1. Zn3Cd2S3Se2 (space group Cm): PBE+D3 (remark: doubtful: it includes the strain energy of another functional's geometry) heat of formation -0.73 eV per atom
2. monoclinic LiBiCl₄ (space group C2/m), 2D sheet, 1-layer: PBE+D3(BJ) heat of formation -1.32 eV per atom
3. tetragonal HfTiV₂Zn₁₂ (space group I4/mmm): PET-MAD-S 1.6 (machine-learned potential) heat of formation -0.17 eV per atom
4. HfNbO4 (space group Pmmn): GGA-PBE heat of formation -2.84 eV per atom
5. InGaAl3P2As3 (space group Cm): RPBE+D3 (remark: doubtful: it includes the strain energy of another functional's geometry) heat of formation -0.45 eV per atom
6. W2Ta2S3TeSe4 (space group P3m1): MACE-MPA-0 (machine-learned potential) (remark: doubtful: it includes the strain energy of another functional's geometry) heat of formation -0.67 eV per atom
7. rhombohedral Ca₂N (space group R3̄m): r²SCAN heat of formation -0.91 eV per atom
8. orthorhombic BAs (space group Fmm2), 2D sheet, 1-layer: GGA-PBE (remark: doubtful: it includes the strain energy of another functional's geometry) heat of formation 0.36 eV per atom
9. tetragonal CoCu₂ (space group I4/mmm): revPBE (remark: doubtful: it includes the strain energy of another functional's geometry) heat of formation 0.17 eV per atom
10. orthorhombic Cd₂ZnSeTe₂ (space group Imm2): SevenNet-0 (machine-learned potential) heat of formation -0.53 eV per atom
11. monoclinic GaIn₃O₆ (space group Cm): GGA-PBE heat of formation -1.58 eV per atom
12. orthorhombic InB₂AlP₄ (space group Amm2): GGA-PBEsol heat of formation -0.09 eV per atom
13. monoclinic SnGeO₄ (space group P2): r²SCAN heat of formation -1.60 eV per atom
14. monoclinic In₆Al (space group C2/m): PW91 (remark: doubtful: it includes the strain energy of another functional's geometry) heat of formation 0.06 eV per atom
15. monoclinic LuScGe₂O₇ (space group C2): MACE-MPA-0 (machine-learned potential) heat of formation -2.77 eV per atom
16. orthorhombic Cd₄SSeTe₂ (space group Pmm2): LAK (remark: doubtful: it includes the strain energy of another functional's geometry) heat of formation -0.69 eV per atom
17. monoclinic SiSn (space group Pm): GGA-PBEsol heat of formation 0.19 eV per atom
18. monoclinic Cs₂SnPbCl₃Br₃ (space group Pm): GGA-PBE heat of formation -1.46 eV per atom
19. Ge6Si3C (space group Cm): PBE+D3(BJ) (remark: doubtful: it includes the strain energy of another functional's geometry) heat of formation 0.22 eV per atom
20. trigonal PdNiIn₃ (space group P3m1): GGA-PBEsol heat of formation -0.34 eV per atom
21. cubic ScAl₃N₄ (space group Pm3̄m): RPBE heat of formation -1.07 eV per atom
22. ε-FeSi (space group P213): optB88-vdW (remark: doubtful: it includes the strain energy of another functional's geometry) heat of formation -0.37 eV per atom; vs experimental value: formation enthalpy = -19.2 kcal/mol (FeSi type)
23. monoclinic HfZrS₄ (space group C2/m): PBE+D3(BJ) heat of formation -1.68 eV per atom
24. hexagonal Y₃ScB₈ (space group P6/mmm): DFT-LDA (remark: doubtful: it includes the strain energy of another functional's geometry) heat of formation -0.67 eV per atom